Calculated properties

MACE-MPA-0 (machine-learned potential) run on Li3Mg2 (space group C2/m, no. 12) finished: Voigt–Reuss–Hill shear modulus = 13.04 GPa, VRH Young's modulus = 33.17 GPa
HSE06@PBE run on ordered Mg0.75Hg0.25S0.25Te0.75 (space group P3m1, no. 156) finished: calculated minimum vertical band gap = 1.371 eV
WC run on WSSe (space group P-3m1, no. 164), 2D form, 1 layer thick finished: direction-averaged hole mass mh (harmonic mean) = 0.471 m_e
PBE0@PBE run on ilmenite NaSbO3 (10-11) (space group R-3, no. 148), t_film = 4.5 Å finished: conduction band minimum below the vacuum level = 3.4 eV
HSE06 run on BiSc2SbTe6, 2D form (remark: doubtful) finished: ionization energy = 5.5 eV
r²SCAN run on SnPtSSe3 (space group P3m1), neutral Pt vacancy, 24-atom cell (remark: doubtful) finished: density of states N(E) averaged over approximately EF ± 0.4 eV = 0.300 states/eV per atom
r2SCAN+rVV10 run on Sb2SSeTe (space group R3m), sheet, 3 layers (remark: doubtful) finished: ionization energy = 5.7 eV
AM05 run on ordered Ga0.2Al0.8Sb (100) (space group Imm2, no. 44), t_film = 8.7 Å (remark: doubtful: it includes the strain energy of another functional's geometry) finished: surface energy = 0.6 J/m^2
r²SCAN run on Ag2Nb4O11 (space group R3c), N substituting for O (site 5 of 5), 1 in 22 finished: length of lattice vector a = 6.225 Å, c = 37.31 Å, mean distance between the dopant and its 3 nearest neighbours = 2.072 Å, lattice volume change on a per-atom basis = 0.756 %
PBE run on PtCuSn2 (space group P-3m1), (10-10) surface, 7.1 Å film finished: density of states N(E) averaged over approximately EF ± 0.2 eV = 0.442 states/eV per atom
PBE run on PdSe2 (space group Pa-3), (010) surface, 12.5 Å film finished: density of states N(E) averaged over approximately EF ± 0.2 eV = 0.452 states/eV per atom
PBEsol run on In5GaAs3Sb3 (space group Pm, no. 6) finished: ΔEf = -0.1 eV per atom
PBEsol run on ordered Mg0.5Cd0.5Te (11-20) (space group P3m1, no. 156), t_film = 6.9 Å finished: ionization energy = 5.6 eV
MACE-MPA-0 (machine-learned potential) run on ScGaO3 (space group R32, no. 155) finished: average volume per atom = 11 Å³/atom
LDA run on Na3As-type Na3Sb finished: electron effective mass = 0.07 m_e
PET-MAD-S 1.6 (machine-learned potential) run on ordered NaZn0.5Hg0.5H3 (space group Fm-3m, no. 225) finished: ΔEf = 0.0 eV per atom
PW91 run on CoNiB2 (100) (space group C2/m, no. 12), t_film = 7.2 Å finished: density of states N(E) averaged over approximately EF ± 0.2 eV = 0.611 states/eV per atom
r²SCAN run on Ti2ZrCN2 (110) (space group I4mm, no. 107), t_film = 4.4 Å finished: surface energy = 1.6 J/m^2
r²SCAN run on ordered GaP0.5As0.25Sb0.25 (11-20) (space group R3m, no. 160), t_film = 10.2 Å finished: ionization energy = 5.1 eV
PBE run on NiFe (11-20) (space group R-3m, no. 166), t_film = 3.8 Å finished: net spin moment = 1.8 μ_B/atom
r²SCAN run on FeB-type TiSi (100), t_film = 16.3 Å finished: WF = 2.9 eV
LDA run on Si3CGe2 (space group I-4m2, no. 119), neutral Ge antisite on the Si site (Ge_Si) (next to 2 C), 30-atom supercell finished: mean radial displacement of the defect's first coordination shell (positive outward) = 0.098 Å, maximum host-atom displacement = 0.099 Å
HSE06@PBE run on beta-Si3N4 (0001), t_film = 7.3 Å finished: ionization energy = 6.7 eV
rSCAN run on ordered YSc0.5In0.5N2 (space group R-3m, no. 166) finished: calculated largest eigenvalue gap in the neighborhood of the Fermi level = 1.240 eV, calculated gap between the highest occupied and lowest unoccupied levels = 1.240 eV